Calculated properties

- rhombohedral Mg2Mn2S3Se (R-3m): PET-OMat-S (machine-learned potential) (remark: not the ground state) bulk modulus B 66 GPa
- tetragonal Co2Pd2Ni (I4mm): EAM (force field) bulk modulus B 173 GPa